Simulation summary

| crystal | system | method | remark | result |
|---|---|---|---|---|
| wurtzite Al0.75Sc0.25N with C on 2.08% of the anion sites and O on 2.08% of the anion sites | stress-free, one quasi-random Al36Sc12CN46O cell, uniform polarization reversal through the layered hexagonal structure | r2SCAN+rVV10 | not checked against measurements | switching barrier E_b 115.4 meV per formula unit; energy offset of the reversed-polarization state from the starting state, without dopant migration 6.3 meV per formula unit; c-axis spontaneous polarization, half the polarization change on switching 113.0 μC/cm² |
| wurtzite GaN co-doped with Mg (16.7% of cation sites) and Ti (16.7% of cation sites) | (0001) film, +2% biaxial strain, one Ga32Mg8Ti8N48 SQS, lowest-barrier unconstrained switching path found, 48 f.u. | r2SCAN+rVV10 | not checked against measurements | switching barrier E_b 76.5 meV per formula unit |
| polar orthorhombic (Pca21) HfO2 with Al on 3.12% of the cation sites and V on 3.12% of the cation sites | unstressed, one Hf30AlVO64 SQS, uniform polarization inversion, polar → tetragonal → reversed polar | r²SCAN | not checked against measurements; the tetragonal structure is distorted | switching barrier E_b 45.5 meV per formula unit; energy offset of the reversed-polarization state from the starting state, without dopant migration 2.0 meV per formula unit; c-axis spontaneous polarization, half the polarization change on switching 45.0 μC/cm² |
| cation-deficient wurtzite Zn0.67Mg0.33O with 2.08% of cation sites vacant to compensate La on 4.17% of cation sites | unstressed, one Zn29Mg16La2O48 SQS, +P to −P along the lowest unconstrained path located, 48 f.u. switched | HSE06 on r2SCAN+rVV10 geometries | not checked against measurements | switching barrier E_b 51.8 meV per formula unit |